Simulation summary

When LaCuSe2 (P21/c) is calculated with the study of doping limits (r²SCAN, against HSE06's band edges), the lowest Fermi level attainable by p-type doping, referenced to the VBM is 0.02 eV and the CBM energy minus n-type Fermi-level pinning energy is 0.96 eV.

We ran the study of doping limits (r²SCAN+rVV10, against HSE06's band edges) on In15GaN16 (I-43m) and found that its lowest Fermi level attainable by p-type doping, referenced to the VBM is 0.15 eV and its CBM energy minus n-type Fermi-level pinning energy is -3.09 eV.

When orthorhombic Ca₂OSe (Pmmm) is calculated with the study of doping limits (r²SCAN, against HSE06's band edges), the lowest Fermi level attainable by p-type doping, referenced to the VBM is -0.80 eV and the CBM energy minus n-type Fermi-level pinning energy is -0.85 eV.

We ran the study of doping limits (r²SCAN, against HSE06's band edges) on anti-Ruddlesden-Popper Sr₄Sb₂O and found that its lowest Fermi level attainable by p-type doping, referenced to the VBM is -0.32 eV and its CBM energy minus n-type Fermi-level pinning energy is -0.54 eV.

We ran the study of doping limits (r²SCAN, against HSE06's band edges) on orthorhombic CuGePSe (Pca2₁) and found that its lowest Fermi level attainable by p-type doping, referenced to the VBM is -0.47 eV and its CBM energy minus n-type Fermi-level pinning energy is 0.26 eV.

We ran the study of doping limits (r²SCAN+rVV10, against HSE06's band edges) on cubic BeZn₇Se₈ (F4̄3m) and found that its lowest Fermi level attainable by p-type doping, referenced to the VBM is -0.51 eV, its CBM energy minus n-type Fermi-level pinning energy is 0.35 eV and its larger of the n-type and p-type doping limits is 0.35 eV.

We ran the study of doping limits (r²SCAN+rVV10, against HSE06's band edges) on CsZn4Ga5Te3Se9 (P1) and found that its lowest Fermi level attainable by p-type doping, referenced to the VBM is 0.97 eV, its CBM energy minus n-type Fermi-level pinning energy is 0.82 eV and its lower of the two doping limits, each measured into the gap from its band edge is 0.82 eV.

We ran the study of doping limits (r²SCAN, against HSE06's band edges) on Ag2ZnSiS4 (I-4) and found that its lowest Fermi level attainable by p-type doping, referenced to the VBM is 0.24 eV, its CBM energy minus n-type Fermi-level pinning energy is 1.19 eV and its lower of the two doping limits, each measured into the gap from its band edge is 0.24 eV.

When Mg3Ta4O12F2 (P21/c) is calculated with the study of doping limits (r²SCAN, against HSE06's band edges), the lowest Fermi level attainable by p-type doping, referenced to the VBM is 1.63 eV and the CBM energy minus n-type Fermi-level pinning energy is 0.78 eV.

When chalcostibite CuSbS2 (Pnma) is calculated with the study of doping limits (r²SCAN+rVV10, against HSE06's band edges), the lowest Fermi level attainable by p-type doping, referenced to the VBM is -0.25 eV and the CBM energy minus n-type Fermi-level pinning energy is 0.63 eV.

When KErS2 (R-3m) is calculated with the study of doping limits (r²SCAN, against HSE06's band edges), the lowest Fermi level attainable by p-type doping, referenced to the VBM is 0.03 eV and the CBM energy minus n-type Fermi-level pinning energy is -0.81 eV.

We ran the study of doping limits (r²SCAN+rVV10, against HSE06's band edges) on orthorhombic Nb₂NaKTe₄ (Pnnm) and found that its lowest Fermi level attainable by p-type doping, referenced to the VBM is -1.82 eV and its CBM energy minus n-type Fermi-level pinning energy is 1.31 eV.